DFT results

Task: estimate the r²SCAN result for interstitial Si (Siᵢ) in yttrium monosilicide (Cmcm) (remark: this method missed its lab check on diffusion in compounds; a lower path may exist).
Answer: migration barrier (along a) 1.23 eV, activation energy of diffusion, formation plus migration (along a, stoichiometric crystal at 300 °C) 4.41 eV, migration barrier (along b) 1.23 eV, activation energy of diffusion, formation plus migration (along b, stoichiometric crystal at 300 °C) 4.41 eV, migration barrier (along c) 0.81 eV and activation energy of diffusion, formation plus migration (along c, stoichiometric crystal at 300 °C) 3.99 eV

Q: What does GGA-PBEsol give for the Ir adatom on the Si-terminated IrSi(011) surface (MnP structure) (unreconstructed, termination with the lowest surface energy) (remark: the same calculation in r2SCAN missed its lab check on pure metals' adatoms; the perfect crystal would probably distort at 0 K; the crystal distorts easily, so it may depend on the cell)?
A: The migration barrier (across [100]) is 1.52 eV.

Task: estimate the RPBE result for a Si vacancy (V(Si)) in dizirconium silicide (I4/mcm) (remark: the same calculation in r2SCAN missed its lab check on diffusion in compounds; a lower path may exist).
Answer: migration barrier (in the basal plane) 5.27 eV and activation energy of diffusion, formation plus migration (in the basal plane, stoichiometric crystal at 300 °C) 7.57 eV

Task: estimate the r²SCAN result for vacancy-assisted Mn migration in tungsten carbide (P6̄m2) (occupying the C lattice site, associated with a missing C atom) (remark: not checked against measurements; activation energies built on it missed their lab check).
Answer: migration barrier (within the (001) plane) 3.58 eV and upper bound on the migration barrier (in all three dimensions) 5.17 eV

Q: What does RPBE give for interstitial Al in LiAl (Fd-3m) (remark: the same calculation in r2SCAN missed its lab check on diffusion in compounds; its lowest form is Al on Li's site plus Li interstitial)?
A: The migration barrier is 0.16 eV and the saddle-point energy relative to the unreconstructed defect is 0.09 eV.

Task: estimate the PBEsol on r2SCAN geometries result for Liᵢ migration in tungsten mononitride (Pm3̄m) (remark: not checked against measurements).
Answer: migration barrier (in all three dimensions) 7.18 eV and solution energy at the highest saddle (against bulk Li) 5.31 eV

Q: What does optB86b-vdW on r2SCAN geometries give for vacancy-assisted Ti migration in ruthenium aluminide (Pm3̄m) (occupying the Al lattice site, associated with a missing Al atom) (remark: not checked against measurements; activation energies built on it missed their lab check)?
A: The migration barrier (in all three dimensions) is 3.19 eV and the top of the highest hop in which the guest moves (above the lowest guest-vacancy pair) is 3.19 eV.

Q: What does GGA-PBEsol give for the Au vacancy on Al-terminated P21/m AuAl(001) (β = 92° unit cell, ideal cut with the energetically most stable termination) (remark: the same calculation in r2SCAN missed its lab check on pure metals' adatoms; its lowest form is Au vacancy plus Al on Au's site plus Au on Al's site; a lower path may exist; may depend on the cell's size; this ideal face wouldn't be stable in equilibrium)?
A: The migration barrier (along [010]) is 1.06 eV, the migration barrier counted from the lowest metastable state on its path (along [010]) is 0.37 eV and the saddle-point energy relative to the unreconstructed defect (along [010]) is 0.29 eV.

Q: What does HSE06 on r2SCAN geometries give for Siᵢ migration in hafnium mononitride (Fm3̄m) (remark: not checked against measurements; a hybrid on so coarse a k-mesh is unreliable in a metal)?
A: The migration barrier (in all three dimensions) is 3.53 eV.

Q: What does HSE give for Ruᵢ migration in monoclinic zirconium dioxide (path: the lowest for long-range travel within one plane, charge +1) (remark: not checked against measurements)?
A: The migration barrier is 3.08 eV.

Q: What does GGA-PBEsol give for the Mg–vacancy pair moving on the Mo sublattice in body-centered cubic molybdenum (path: the lowest for long-range travel)?
A: The migration barrier is 1.35 eV.

Task: estimate the RPBE on r2SCAN geometries result for Moᵢ migration in titanium diboride (P6/mmm) (remark: not checked against measurements).
Answer: migration barrier (within the (001) plane) 0.76 eV, migration barrier (in all three dimensions) 1.68 eV, energy of the true interstitial above the lowest form, where it takes a host atom's site 0.08 eV and migration barrier as a true interstitial, never resting on a host atom's site 0.69 eV